{"formula": "third transition state in the aqueous cleavage of the Si-O bond of Si(OH)3-OSi(OH)F2 (a cluster model of SiO2) by acid hydrolysis with H3O⁺", "case": "3 further explicit waters, etchant at 1 mol/L, associative path; at this point: Si-O breaks and H transfer", "xc": "ωB97M-V/SMD//B3LYP-D4", "Si-O Wiberg bond order (bond to the leaving group)": 0.24, "intrinsic atomic orbital charge on the central Si [e]": 1.92, "intrinsic atomic orbital charge on the leaving O [e]": -0.88}